| Compound | Space group | Functional | Remark | Total magnetic moment per atom [μ_B/atom] |
|---|---|---|---|---|
| hexagonal InGaO3 | P63/mmc | r2SCAN | - | 0.0 |
| ordered Mg₀.₇₅Zn₀.₂₅O | I4/mmm, no. 139 | r²SCAN+rVV10 | - | 0.0 |
| CdIn₄Sb₄S | I4̄, no. 82 | r²SCAN+rVV10 | - | 0.0 |
| SrP | P6̄2m, no. 189 | r2SCAN | - | 0.0 |
| Ag₂ZnSiSeS₃ | Cm, no. 8 | r²SCAN+rVV10 | - | 0.0 |
| sodium cadmium phosphate (NaCdPO₄) | Pnma, no. 62 | r2SCAN | - | 0.0 |
| Cu2BeSnSe4 | I-4 | r²SCAN+rVV10 | - | 0.0 |
| V2Cr2C3 | Cmcm | r2SCAN | - | 0.0 |
| BaSb2O(BO3)2 | Pnma | r2SCAN | - | 0.0 |
| Ca3WO6 | R-3 | HSE06 | - | 0.0 |
| Ba₂PbTeO₆ | C2/m, no. 12 | HSE06 | - | 0.0 |
| Ca₃MnO₄ | R3̄m, no. 166 | r2SCAN | - | 0.0 |
| Cd2SiO4 | R-3 | HSE06 | - | 0.0 |
| Zr₆Rh₇Al₁₆ | Fm3̄m, no. 225 | r2SCAN | the magnetic order is undecided | 0.1 |
| Rh7Ir2 | P-3m1 | vdW-DF-cx | - | 0.0 |
| Y2Pd5Au5 | C2/m | r2SCAN | - | 0.0 |
| γ′-gallium selenide | - | HSE06+D3 | - | 0.0 |
| Ag₂CdGeTe₂Se₂ | C2, no. 5 | r²SCAN+rVV10 | - | 0.0 |
| Sc3Cu4Si4 | Immm | r2SCAN | - | 0.0 |
| Ba₃ZnO₄ | R3̄c, no. 167 | r²SCANh | - | 0.0 |
| Y₂CuGe₃ | Fmmm, no. 69 | r²SCAN+rVV10 | - | 0.0 |
| Y₂CTe | P6₃/mmc, no. 194 | r2SCAN | - | 0.0 |
| NaGd₂Se₃ | Immm, no. 71 | r2SCAN | - | 0.0 |
| 1T-SiTe2 | P-3m1 | r²SCAN+D4 | - | 0.0 |
| Hf₃NiN | Cmcm, no. 63 | r2SCAN | - | 0.0 |
| ordered CdTe₀.₂Se₀.₈ | P3m1, no. 156 | r²SCAN+rVV10 | - | 0.0 |
| HoNi2Ge2 | I4/mmm | r²SCAN+rVV10 | 4f moments left out | 0.0 |
| Sn₅Se₆ | R3̄m, no. 166 | vdW-DF-cx | - | 0.0 |
| TaWSi4 | P4/mmm | r2SCAN | - | 0.0 |
| MnFeAl | P6₃/mmc, no. 194 | r²SCAN+rVV10 | - | 2.0 |
| PbAu₃O₆ | C2/m, no. 12 | r2SCAN | the magnetic order is undecided | 0.0 |
| Pb₂WO₅ | C2/m, no. 12 | HSE06 | - | 0.0 |